Hf2Zr2CN3 (space group P4/mmm) by r2SCAN => atomic volume 12 A^3/atom